Simulation summary

Within HSE06, as a correction to r2SCAN, the (001) surface of SrNaTeF (P4/nmm) is found to have a HSE06 ionization potential of 4.13 eV and an electron affinity χ calculated with HSE06 of 0.95 eV. Within r2SCAN, for its lowest face, Ra2Pa2O7 (Fd-3m) is found to have a specific surface energy of 1.10 J/m² and a surface IP of 2.99 eV. Within r2SCAN, the (112) surface of rhodium iridium phosphide (RhIrP) (P4/nmm) is found to have a work function Φ of 4.95 eV. Within r2SCAN, Ti9Si12Se2S (F222) is found to have a cell volume per atom of 15.0 Å3/atom. Within r2SCAN+rVV10, the (210) surface of ordered AgGaTe1.5Se0.5 (C2) is found to have a surface energy σ of 0.45 J/m². molybdenum osmium carbide (MoOsC) (Pnnm) (face: (1 0 0)) was studied in r2SCAN, with faces that a learned potential relaxed and DFT didn't, where its nanoparticle formation energy ΔEf at a size of 5 nm, using slab models relaxed only with a machine-learned interatomic potential equals 0.368 eV per atom. Within r2SCAN, the (01-12) surface of strontium cadmium oxide (SrCdO2) (R-3m) is found to have an ionisation energy of 5.00 eV. Within an optimally tuned hybrid with spin-orbit coupling, rutile-type zirconia is found to have a calculated energy band gap of 5.83 eV. Measurements on ZrO2 (phase not stated) find a band gap of 5.8 eV (indirect). Within r2SCAN, RuLiTeO6 (P-31c) is found to have a rigidity modulus of 35 GPa and a modulus of elasticity in tension of 92 GPa. thallium copper zirconium sulfide (TlCuZrS3) (Cmcm) was studied in r2SCAN, where its cell volume per atom equals 21.7 Å3/atom. Within r2SCAN, Rb2SnF4 (Pnma) is found to have a calculated energy band gap of 2.33 eV. magnesium titanium oxide (MgTiO2) (R-3m) was studied in HSE06, where its ΔEf equals -2.60 eV per atom.